DFT results

LuBiO3 (R3c) was studied in PBEsol+D3(BJ), where its elastic constant C44 equals 48.61 GPa, its Poisson's ratio (Hill average) equals 0.334, its longitudinal speed of sound in a polycrystal equals 4.349 km/s, its transverse speed of sound in a polycrystal equals 2.174 km/s and its elastic Debye temperature equals 297.1 K.
Nb3Cr2 (P4/mmm, #123) was studied in PET-OMat-S (machine-learned potential), where its elastic constant C44 equals 16.66 GPa, its Poisson's ratio (Hill average) equals 0.420, its longitudinal speed of sound in a polycrystal equals 5.371 km/s, its transverse speed of sound in a polycrystal equals 1.990 km/s and its elastic Debye temperature equals 268.9 K.
Within MACE-MPA-0 (machine-learned potential), GeSn3S7Se (R3m, #160) is found to have an elastic constant C44 of 26.35 GPa, a Poisson's ratio (Hill average) of 0.250, a longitudinal speed of sound in a polycrystal of 4.338 km/s, a transverse speed of sound in a polycrystal of 2.504 km/s and an elastic Debye temperature of 289.7 K.
Within SevenNet-l3i5 (machine-learned potential), Ag8Zr (I4/mmm, #139) is found to have an elastic constant C44 of 36.60 GPa, a Poisson's ratio (Hill average) of 0.377, a longitudinal speed of sound in a polycrystal of 3.610 km/s, a transverse speed of sound in a polycrystal of 1.604 km/s and an elastic Debye temperature of 203.2 K.
TaCo (P4/mmm, #123) (at the lattice parameters of TaPd) was studied in SevenNet-l3i5 (machine-learned potential), where its elastic constant C44 equals 39.58 GPa, its Poisson's ratio (Hill average) equals 0.414, its longitudinal speed of sound in a polycrystal equals 3.153 km/s, its transverse speed of sound in a polycrystal equals 1.210 km/s and its elastic Debye temperature equals 160.6 K.
Within PET-OMat-S (machine-learned potential), Sc5Sb4Te (I4/m, #87) is found to have an elastic constant C44 of 21.27 GPa, a Poisson's ratio (Hill average) of 0.280, a longitudinal speed of sound in a polycrystal of 4.474 km/s, a transverse speed of sound in a polycrystal of 2.474 km/s and an elastic Debye temperature of 278.7 K.
In the lab, CaSnO3 (orthorhombic, Pnma) shows a longitudinal speed of sound of 6.97 km/s (polycrystal) and a transverse speed of sound of 4.02 km/s (polycrystal). CaSnO3 (R-3) was studied in rigid-ion Morse (force field), where its elastic constant C44 equals 64.32 GPa, its Poisson's ratio (Hill average) equals 0.297, its longitudinal speed of sound in a polycrystal equals 6.593 km/s, its transverse speed of sound in a polycrystal equals 3.541 km/s and its elastic Debye temperature equals 496.0 K.
Ca2CrO3Cl (P4/nmm, #129) was studied in PET-OMat-S+D3(BJ) (machine-learned potential), where its elastic constant C44 equals 36.19 GPa and its Poisson's ratio (Hill average) equals 0.260.